Relaxed structures from a DFT study of these cases:
- the reaction GaCl3(N2H4)* + N2H4(g) → GaCl3(N2H4)2* at a top Ga atom (originally bonded to 3 O) on bare β-Ga2O3(010)
- the reaction GaCl3(N2H4)2* + 3 H* (on O) → Ga vacancy holding 3 H + GaCl3(N2H4)2(g) at a top Ga atom (originally bonded to 3 O) on bare β-Ga2O3(010)
- the reaction Ga* + 3 HCl(g) + 2 N2H4(g) → Ga vacancy holding 3 H + GaCl3(N2H4)2(g) at a top Ga atom (originally bonded to 3 O) on bare β-Ga2O3(010)
- the etch reaction 1/2 Ga2O3(s) + 3 HCl(g) + 2 N2H4(g) → GaCl3(N2H4)2(g) + 1.5 H2O(g) of bulk Ga2O3 (C2/m)
- a top Ga atom (originally bonded to 3 O) carrying 3 Cl and 1 N2H4 (the surface has 3 H on its O atoms) on bare β-Ga2O3(010)
- a top Ga atom (originally bonded to 3 O) carrying 3 Cl and 2 N2H4 (the surface has 3 H on its O atoms) on bare β-Ga2O3(010)

They can include metastable forms and reference structures, such as a clean host or a free molecule. Learned potentials proposed many of the starting structures, and made any amorphous part.

A slab (Cl3Ga48H11N4O72), relaxed in r2SCAN+rVV10 with the first 40 atoms held:
138
Lattice="11.595 0 0 -2.9132 11.8541 0 0 0 27.5" pbc="T T F"
O 1.456 0.069 6.014
O 7.253 0.069 6.014
O 1.499 3.641 6.036
O 7.296 3.641 6.036
O 4.134 3.983 6
O 9.931 3.983 6
O -1.263 7.878 6
O 4.535 7.878 6
O 1.372 8.219 6.035
O 7.17 8.219 6.035
O 1.416 11.791 6.014
O 7.213 11.791 6.014
Ga 1.415 1.8 6.404
Ga 7.213 1.8 6.404
Ga -0.049 4.481 6.366
Ga 5.748 4.481 6.366
Ga 2.92 7.38 6.366
Ga 8.718 7.38 6.366
Ga 1.456 10.06 6.404
Ga 7.253 10.06 6.404
Ga 4.34 0.983 7.488
Ga 10.137 0.983 7.488
Ga 3.006 4.064 7.471
Ga 8.803 4.064 7.471
Ga -0.135 7.796 7.471
Ga 5.663 7.796 7.471
Ga -1.469 10.877 7.488
Ga 4.329 10.877 7.488
O 0.099 5.854 7.574
O 5.896 5.854 7.574
O 2.772 6.006 7.574
O 8.57 6.006 7.574
O 0.068 2.008 7.723
O 5.866 2.008 7.723
O 2.818 2.07 7.684
O 8.616 2.07 7.684
O 0.053 9.79 7.684
O 5.85 9.79 7.684
O 2.803 9.852 7.722
O 8.6 9.852 7.722
O 4.194 4.074 9.03
O 4.295 0.013 9.106
O 10.097 0 9.091
O 1.563 3.89 9.095
O 7.374 3.879 9.113
O 9.983 4.082 9.065
O -1.303 7.769 9.096
O 4.507 7.793 9.072
O 1.31 7.981 9.142
O 7.13 7.983 9.148
O 4.375 11.823 9.126
O -1.429 11.852 9.087
Ga 1.328 1.906 9.234
Ga 7.132 1.883 9.234
Ga 0.01 4.926 9.177
Ga 5.815 4.904 9.172
Ga 8.671 6.922 9.217
Ga 2.874 6.971 9.174
Ga 7.359 9.949 9.259
Ga 1.536 9.956 9.253
Ga 3.002 4.033 10.498
Ga 8.788 4.019 10.548
Ga 4.311 1.043 10.623
Ga 10.122 1.033 10.588
O 2.762 2.077 10.632
Ga -0.134 7.835 10.614
Ga 5.702 7.822 10.571
O 0.091 9.777 10.646
Ga -1.443 10.834 10.593
O 0.127 1.919 10.71
O 5.905 1.948 10.686
O 8.552 2.051 10.655
O 0.048 5.921 10.702
O 2.822 5.938 10.669
O 5.903 5.925 10.665
O 5.92 9.79 10.698
O 2.735 9.954 10.746
Ga 4.355 10.798 10.654
O 8.668 5.935 10.755
O 8.536 9.977 10.766
O 4.282 4.008 11.981
O 7.341 3.848 12.115
O 1.539 3.885 12.061
O 10.043 3.875 12.082
O 4.461 7.827 12.081
O 4.274 0.081 12.198
O 9.994 0.107 12.204
Ga -0.027 4.861 12.206
Ga 5.833 4.956 12.249
O -1.268 7.801 12.245
O 1.42 7.999 12.204
O 7.191 7.98 12.217
O -1.363 11.852 12.158
O 4.361 11.85 12.218
Ga 1.336 1.9 12.295
Ga 6.991 1.922 12.28
Ga 2.907 6.886 12.255
Ga 1.615 10.022 12.342
Ga 8.71 6.905 12.381
Ga 7.326 10.005 12.354
H 3.741 11.383 12.847
Ga 3.002 4.072 13.31
Ga 10.157 1.481 13.405
Ga 8.711 4.103 13.432
H 4.933 9.882 13.42
Ga -1.497 10.565 13.444
Ga 5.707 7.7 13.48
O 2.831 2.295 13.65
Ga 0.098 7.839 13.582
O 0.075 9.749 13.563
Ga 4.294 1.199 13.683
O 0.178 5.897 13.743
O 5.842 9.636 13.681
O 2.938 10.132 13.686
O 0.18 1.998 13.75
O 5.908 1.952 13.77
O 2.793 5.808 13.772
O 8.823 5.822 13.839
O 5.893 5.908 13.754
O 8.499 10.009 13.815
O 8.627 2.302 13.879
H 1.131 5.793 14.024
H 4.966 11.455 14.772
H 6.742 0.782 14.93
H 3.664 7.215 15.021
N 4.578 7.627 15.256
N 4.259 11.817 15.411
Cl 3.815 0.068 15.541
Ga 2.853 10.294 15.498
Cl 1.174 8.005 15.615
H 5.073 6.917 15.795
N 4.388 8.831 16.011
H 5.271 9.342 15.999
H 8.148 1.304 16.526
N 7.863 0.333 16.621
H 4.138 8.628 16.978
H 7.18 0.273 17.372
Cl 2.552 10.316 17.725

A slab (Cl3Ga48H11N4O72), relaxed in r2SCAN+rVV10 with the first 40 atoms held:
138
Lattice="11.595 0 0 -2.9132 11.8541 0 0 0 27.5" pbc="T T F"
O 1.456 0.069 6.014
O 7.253 0.069 6.014
O 1.499 3.641 6.036
O 7.296 3.641 6.036
O 4.134 3.983 6
O 9.931 3.983 6
O -1.263 7.878 6
O 4.535 7.878 6
O 1.372 8.219 6.035
O 7.17 8.219 6.035
O 1.416 11.791 6.014
O 7.213 11.791 6.014
Ga 1.415 1.8 6.404
Ga 7.213 1.8 6.404
Ga -0.049 4.481 6.366
Ga 5.748 4.481 6.366
Ga 2.92 7.38 6.366
Ga 8.718 7.38 6.366
Ga 1.456 10.06 6.404
Ga 7.253 10.06 6.404
Ga 4.34 0.983 7.488
Ga 10.137 0.983 7.488
Ga 3.006 4.064 7.471
Ga 8.803 4.064 7.471
Ga -0.135 7.796 7.471
Ga 5.663 7.796 7.471
Ga -1.469 10.877 7.488
Ga 4.329 10.877 7.488
O 0.099 5.854 7.574
O 5.896 5.854 7.574
O 2.772 6.006 7.574
O 8.57 6.006 7.574
O 0.068 2.008 7.723
O 5.866 2.008 7.723
O 2.818 2.07 7.684
O 8.616 2.07 7.684
O 0.053 9.79 7.684
O 5.85 9.79 7.684
O 2.803 9.852 7.722
O 8.6 9.852 7.722
O 4.194 4.074 9.03
O 4.295 0.014 9.106
O 10.097 0 9.091
O 1.563 3.89 9.095
O 7.374 3.879 9.113
O 9.983 4.082 9.065
O -1.303 7.769 9.096
O 4.507 7.793 9.072
O 1.31 7.981 9.142
O 7.13 7.983 9.148
O 4.375 11.823 9.126
O -1.429 11.852 9.087
Ga 1.328 1.906 9.234
Ga 7.132 1.883 9.234
Ga 0.01 4.926 9.177
Ga 5.815 4.904 9.173
Ga 8.671 6.922 9.217
Ga 2.874 6.971 9.174
Ga 7.359 9.949 9.259
Ga 1.536 9.956 9.253
Ga 3.002 4.033 10.498
Ga 8.788 4.019 10.548
Ga 4.311 1.043 10.623
Ga 10.122 1.033 10.588
O 2.762 2.077 10.632
Ga -0.133 7.835 10.615
Ga 5.703 7.822 10.571
O 0.091 9.777 10.646
Ga -1.443 10.834 10.593
O 0.127 1.919 10.71
O 5.905 1.948 10.686
O 8.552 2.051 10.656
O 0.048 5.921 10.702
O 2.822 5.938 10.67
O 5.903 5.925 10.665
O 5.92 9.79 10.698
O 2.735 9.954 10.747
Ga 4.355 10.798 10.654
O 8.668 5.935 10.755
O 8.536 9.977 10.766
O 4.282 4.009 11.981
O 7.341 3.849 12.115
O 1.54 3.885 12.061
O 10.043 3.875 12.082
O 4.461 7.827 12.081
O 4.274 0.082 12.199
O 9.995 0.108 12.204
Ga -0.026 4.86 12.206
Ga 5.833 4.956 12.249
O -1.268 7.801 12.245
O 1.42 7.999 12.205
O 7.191 7.98 12.217
O -1.363 11.852 12.158
O 4.361 11.85 12.218
Ga 1.337 1.901 12.295
Ga 6.991 1.922 12.279
Ga 2.907 6.887 12.255
Ga 1.616 10.022 12.343
Ga 8.711 6.905 12.381
Ga 7.326 10.006 12.355
H 3.741 11.384 12.847
Ga 3.003 4.073 13.311
Ga 10.158 1.482 13.405
Ga 8.711 4.103 13.432
H 4.934 9.882 13.42
Ga -1.497 10.566 13.443
Ga 5.707 7.7 13.48
O 2.832 2.295 13.65
Ga 0.098 7.839 13.582
O 0.076 9.75 13.562
Ga 4.295 1.199 13.683
O 0.177 5.896 13.743
O 5.842 9.636 13.682
O 2.938 10.132 13.687
O 0.181 1.998 13.75
O 5.91 1.952 13.77
O 2.794 5.809 13.772
O 8.823 5.822 13.839
O 5.893 5.908 13.754
O 8.5 10.009 13.815
O 8.628 2.302 13.88
H 1.131 5.792 14.024
H 4.968 11.455 14.774
H 6.743 0.782 14.93
H 3.665 7.214 15.021
N 4.578 7.626 15.256
N 4.26 11.817 15.412
Cl 3.816 0.068 15.541
Ga 2.854 10.294 15.499
Cl 1.172 8.004 15.615
H 5.074 6.917 15.795
N 4.388 8.83 16.012
H 5.271 9.341 16.003
H 8.148 1.304 16.528
N 7.862 0.334 16.623
H 4.136 8.626 16.978
H 7.178 0.275 17.372
Cl 2.551 10.315 17.725

A slab (Cl3Ga48H11N4O72), relaxed in r2SCAN+rVV10 with the first 40 atoms held:
138
Lattice="11.595 0 0 -2.9132 11.8541 0 0 0 27.5" pbc="T T F"
O 1.456 0.069 6.014
O 7.253 0.069 6.014
O 1.499 3.641 6.036
O 7.296 3.641 6.036
O 4.134 3.983 6
O 9.931 3.983 6
O -1.263 7.878 6
O 4.535 7.878 6
O 1.372 8.219 6.035
O 7.17 8.219 6.035
O 1.416 11.791 6.014
O 7.213 11.791 6.014
Ga 1.415 1.8 6.404
Ga 7.213 1.8 6.404
Ga -0.049 4.481 6.366
Ga 5.748 4.481 6.366
Ga 2.92 7.38 6.366
Ga 8.718 7.38 6.366
Ga 1.456 10.06 6.404
Ga 7.253 10.06 6.404
Ga 4.34 0.983 7.488
Ga 10.137 0.983 7.488
Ga 3.006 4.064 7.471
Ga 8.803 4.064 7.471
Ga -0.135 7.796 7.471
Ga 5.663 7.796 7.471
Ga -1.469 10.877 7.488
Ga 4.329 10.877 7.488
O 0.099 5.854 7.574
O 5.896 5.854 7.574
O 2.772 6.006 7.574
O 8.57 6.006 7.574
O 0.068 2.008 7.723
O 5.866 2.008 7.723
O 2.818 2.07 7.684
O 8.616 2.07 7.684
O 0.053 9.79 7.684
O 5.85 9.79 7.684
O 2.803 9.852 7.722
O 8.6 9.852 7.722
O 4.191 4.079 9.023
O 4.291 0.011 9.105
O 10.104 0.007 9.112
O 1.544 3.888 9.111
O 7.377 3.877 9.089
O 9.988 4.086 9.053
O -1.31 7.788 9.083
O 4.489 7.783 9.07
O 7.109 7.984 9.131
O 4.374 11.812 9.135
O -1.43 11.852 9.089
Ga 7.14 1.872 9.239
Ga 0.003 4.934 9.186
Ga 5.821 4.895 9.163
Ga 8.659 6.94 9.197
Ga 2.865 6.951 9.182
O 1.313 7.992 9.16
Ga 1.57 9.966 9.242
Ga 7.34 9.959 9.248
Ga 1.308 1.904 9.262
Ga 2.999 3.999 10.482
Ga 8.784 4.015 10.527
Ga 4.308 1.068 10.608
O 2.761 2.085 10.601
O 8.563 2.053 10.633
Ga -0.15 7.85 10.587
Ga 5.686 7.806 10.558
Ga -1.457 10.855 10.598
Ga 10.098 1.008 10.655
O 0.111 1.886 10.749
O 5.913 1.941 10.692
O 2.789 5.905 10.676
O 5.859 5.902 10.666
O 8.672 5.944 10.716
O 0.067 5.954 10.703
O 0.099 9.796 10.675
O 5.909 9.774 10.71
O 8.554 9.933 10.744
Ga 4.364 10.869 10.73
O 2.742 9.974 10.752
O 7.328 3.855 12.035
O 4.216 3.964 11.998
O 10.034 3.958 12.043
O 4.454 7.778 12.087
O 9.989 0.024 12.228
O 4.229 0.098 12.193
O 1.434 3.833 12.15
Ga -0.054 4.926 12.228
Ga 5.798 4.875 12.219
Ga 2.893 6.862 12.249
O -1.258 7.825 12.231
O 7.189 7.914 12.161
O 1.451 8.04 12.24
Ga 1.523 10.053 12.243
O -1.401 11.85 12.181
Ga 7.027 1.88 12.302
Ga 8.733 6.891 12.337
Ga 7.32 9.931 12.291
O 4.34 11.834 12.298
Ga 1.13 1.876 12.42
H 3.488 11.001 13.172
Ga 2.93 4.029 13.319
Ga 8.692 4.126 13.365
Ga 5.733 7.552 13.447
H 4.954 9.672 13.387
Ga -1.559 10.542 13.432
Ga 0.108 7.884 13.573
O 0.053 9.784 13.581
Ga 4.269 1.239 13.653
Ga 9.956 1.198 13.701
O 2.744 2.254 13.715
O 8.538 2.356 13.746
O 5.857 9.441 13.667
O 2.957 10.236 13.662
H 5.328 11.592 13.717
O 5.869 2.003 13.763
O 2.751 5.783 13.767
O 5.868 5.785 13.758
O 8.812 5.84 13.816
O 0.184 5.975 13.779
O 8.452 9.944 13.811
O 0.001 1.821 13.88
H 1.155 5.847 14.022
N 5.696 11.777 14.679
H 6.903 0.983 14.905
H 3.589 7.172 14.956
H 6.073 10.878 14.969
N 4.513 7.547 15.214
N 7.375 0.186 15.405
Ga 2.963 10.413 15.527
Cl 3.992 0.062 15.587
Cl 1.328 8.195 15.614
H 4.953 6.814 15.771
N 4.34 8.746 15.987
H 5.266 9.142 16.127
H 7.601 0.504 16.344
H 3.959 8.533 16.91
Cl 3.005 10.557 17.771

A slab (Cl3Ga48H11N4O72), relaxed in r2SCAN+rVV10 with the first 40 atoms held:
138
Lattice="11.595 0 0 -2.9132 11.8541 0 0 0 27.5" pbc="T T F"
O 1.456 0.069 6.014
O 7.253 0.069 6.014
O 1.499 3.641 6.036
O 7.296 3.641 6.036
O 4.134 3.983 6
O 9.931 3.983 6
O -1.263 7.878 6
O 4.535 7.878 6
O 1.372 8.219 6.035
O 7.17 8.219 6.035
O 1.416 11.791 6.014
O 7.213 11.791 6.014
Ga 1.415 1.8 6.404
Ga 7.213 1.8 6.404
Ga -0.049 4.481 6.366
Ga 5.748 4.481 6.366
Ga 2.92 7.38 6.366
Ga 8.718 7.38 6.366
Ga 1.456 10.06 6.404
Ga 7.253 10.06 6.404
Ga 4.34 0.983 7.488
Ga 10.137 0.983 7.488
Ga 3.006 4.064 7.471
Ga 8.803 4.064 7.471
Ga -0.135 7.796 7.471
Ga 5.663 7.796 7.471
Ga -1.469 10.877 7.488
Ga 4.329 10.877 7.488
O 0.099 5.854 7.574
O 5.896 5.854 7.574
O 2.772 6.006 7.574
O 8.57 6.006 7.574
O 0.068 2.008 7.723
O 5.866 2.008 7.723
O 2.818 2.07 7.684
O 8.616 2.07 7.684
O 0.053 9.79 7.684
O 5.85 9.79 7.684
O 2.803 9.852 7.722
O 8.6 9.852 7.722
O 4.193 4.078 9.033
O 1.488 0.001 9.088
O 4.281 0.016 9.105
O 1.563 3.895 9.095
O 7.367 3.878 9.115
O 9.979 4.086 9.065
O -1.313 7.769 9.092
O 4.5 7.786 9.066
O 1.303 7.984 9.142
O 7.123 7.978 9.146
O 4.372 11.818 9.132
O 7.196 11.85 9.087
Ga 1.329 1.911 9.233
Ga 7.135 1.875 9.243
Ga 0.006 4.92 9.179
Ga 5.816 4.911 9.178
Ga 8.661 6.914 9.218
Ga 2.869 6.969 9.172
Ga 1.559 9.963 9.233
Ga 7.34 9.948 9.258
Ga 3.001 4.039 10.497
Ga 10.125 1.032 10.581
Ga 4.307 1.06 10.613
O 2.756 2.091 10.635
O 8.575 2.053 10.627
Ga 8.781 3.999 10.552
Ga -0.144 7.821 10.593
Ga 5.688 7.834 10.564
Ga -1.453 10.845 10.594
O 0.129 1.924 10.708
O 5.909 1.934 10.699
O 0.045 5.916 10.707
O 2.814 5.942 10.672
O 5.889 5.927 10.679
O 0.092 9.783 10.661
O 5.915 9.792 10.695
O 2.733 9.971 10.731
Ga 4.357 10.871 10.731
O 8.658 5.918 10.753
O 8.547 9.96 10.755
O 4.264 4.014 11.989
O 7.327 3.796 12.128
O 1.514 3.898 12.084
O 10.04 3.872 12.098
O 4.447 7.86 12.083
O 1.542 0.007 12.159
O 4.228 0.097 12.191
O 10.028 0.095 12.191
Ga -0.047 4.881 12.231
O -1.278 7.781 12.223
O 1.42 8.007 12.185
O 7.2 7.973 12.215
Ga 1.504 10.037 12.215
Ga 6.967 1.81 12.325
Ga 1.309 1.915 12.301
Ga 5.84 4.929 12.256
Ga 2.912 6.893 12.251
Ga 7.364 9.996 12.341
O 4.338 11.806 12.309
Ga 8.701 6.878 12.379
H 3.412 10.91 13.219
Ga 2.988 4.081 13.316
H 5.084 10.033 13.262
Ga 10.14 1.451 13.411
Ga 8.688 4.067 13.434
Ga 5.71 7.716 13.458
Ga 0.091 7.852 13.537
O 0.06 9.744 13.549
Ga -1.501 10.6 13.462
O 2.844 10.172 13.649
Ga 4.262 1.213 13.675
O 2.8 2.305 13.669
O 5.868 5.921 13.742
O 5.892 9.667 13.652
O 0.164 1.97 13.765
O 5.854 1.995 13.797
O 2.777 5.823 13.775
O 8.819 5.793 13.835
O 0.197 5.945 13.771
O 8.52 9.985 13.824
O 8.623 2.273 13.916
H 1.174 5.841 14.006
H 4.786 11.552 14.601
H 6.631 0.845 15.019
H 3.713 7.273 15.062
N 4.626 7.703 15.259
N 4.17 11.827 15.367
Cl 3.777 0.026 15.529
Ga 2.784 10.278 15.545
Cl 1.359 8.15 15.57
H 5.142 7.029 15.823
H 5.286 9.502 15.818
N 4.441 8.945 15.955
H 8.323 1.123 16.429
N 7.937 0.186 16.51
H 4.303 8.791 16.954
H 7.332 0.161 17.327
Cl 2.601 10.374 17.789

A slab (Cl3Ga48H11N4O72), relaxed in r2SCAN+rVV10 with the first 40 atoms held:
138
Lattice="11.595 0 0 -2.9132 11.8541 0 0 0 27.5" pbc="T T F"
O 1.456 0.069 6.014
O 7.253 0.069 6.014
O 1.499 3.641 6.036
O 7.296 3.641 6.036
O 4.134 3.983 6
O 9.931 3.983 6
O -1.263 7.878 6
O 4.535 7.878 6
O 1.372 8.219 6.035
O 7.17 8.219 6.035
O 1.416 11.791 6.014
O 7.213 11.791 6.014
Ga 1.415 1.8 6.404
Ga 7.213 1.8 6.404
Ga -0.049 4.481 6.366
Ga 5.748 4.481 6.366
Ga 2.92 7.38 6.366
Ga 8.718 7.38 6.366
Ga 1.456 10.06 6.404
Ga 7.253 10.06 6.404
Ga 4.34 0.983 7.488
Ga 10.137 0.983 7.488
Ga 3.006 4.064 7.471
Ga 8.803 4.064 7.471
Ga -0.135 7.796 7.471
Ga 5.663 7.796 7.471
Ga -1.469 10.877 7.488
Ga 4.329 10.877 7.488
O 0.099 5.854 7.574
O 5.896 5.854 7.574
O 2.772 6.006 7.574
O 8.57 6.006 7.574
O 0.068 2.008 7.723
O 5.866 2.008 7.723
O 2.818 2.07 7.684
O 8.616 2.07 7.684
O 0.053 9.79 7.684
O 5.85 9.79 7.684
O 2.803 9.852 7.722
O 8.6 9.852 7.722
O 4.208 4.07 9.029
O 10.004 4.064 9.024
O -1.325 7.798 9.037
O 4.306 0.024 9.118
O 10.089 0.028 9.132
O 1.573 3.867 9.085
O 7.36 3.872 9.124
O 4.504 7.784 9.078
O 1.308 7.987 9.112
O -1.423 11.803 9.139
O 4.36 11.841 9.103
Ga 1.338 1.859 9.244
Ga 7.126 1.886 9.233
Ga 0.031 4.903 9.174
Ga 5.812 4.928 9.174
Ga 2.874 6.962 9.177
Ga 8.653 6.954 9.18
O 7.128 8.01 9.166
Ga 1.532 9.975 9.225
Ga 7.351 9.981 9.302
Ga 2.99 4 10.487
Ga 8.827 4.019 10.486
Ga -0.134 7.815 10.497
O 2.773 2.058 10.613
Ga 5.684 7.882 10.6
O 5.875 9.795 10.634
Ga 4.336 10.796 10.609
Ga 4.307 1.03 10.663
Ga 10.126 1.013 10.684
O 0.135 1.873 10.725
O 5.933 1.882 10.737
O 8.569 2.071 10.665
O 0.067 5.923 10.67
O 2.885 5.922 10.666
O 8.603 5.915 10.67
O 5.883 5.964 10.674
O 0.112 9.783 10.683
O 2.736 9.943 10.719
Ga -1.437 10.871 10.737
O 8.519 10.043 10.846
O 1.505 3.914 12.016
O 4.254 3.93 11.98
O 10.006 4.02 12.01
O -1.337 7.827 12.018
O 7.242 3.849 12.14
O 1.5 7.943 12.116
O 4.327 0.023 12.229
Ga 5.759 4.919 12.168
O 4.553 7.839 12.195
Ga 1.515 9.959 12.232
O 4.485 11.849 12.187
O 1.578 0.012 12.302
O 9.968 0.07 12.33
Ga 7.085 1.904 12.255
Ga -0.02 4.943 12.276
Ga 2.988 6.856 12.258
Ga 8.721 6.864 12.265
O 7.253 8.009 12.252
Ga 1.205 1.914 12.358
H 5.449 11.724 12.411
Ga 7.602 10.015 12.568
H 3.92 9.579 13.132
Ga 2.901 4.076 13.285
Ga 8.721 4.09 13.345
Ga 0.008 7.697 13.317
Ga 5.903 7.814 13.612
O 0.209 9.48 13.639
O -0.041 2.237 13.664
O 2.717 2.332 13.651
O 8.478 2.282 13.705
O 5.989 9.722 13.733
N 3.075 9.829 13.66
Ga 3.905 0.959 13.796
Ga 10.08 1.293 13.77
O 5.703 1.709 13.792
O 3.094 5.79 13.76
O 8.594 5.826 13.774
O 5.675 5.863 13.771
O 0.062 5.974 13.764
Ga -1.097 10.821 13.908
H 4.681 5.834 13.979
O 8.862 10.024 13.952
H 2.87 8.984 14.196
H 3.617 11.667 14.208
H 6.04 2.151 14.58
N 3.546 10.759 14.671
O 0.082 11.771 14.934
H 8.132 7.294 15.068
N 7.22 7.701 15.301
H 7.993 9.532 15.329
H 2.823 10.826 15.388
Ga 5.465 10.057 15.528
Cl 4.334 7.911 15.605
Cl 9.779 0.268 15.712
H 6.742 7.062 15.929
N 7.3 9.001 15.921
H 7.628 8.929 16.882
Cl 4.828 10.555 17.583
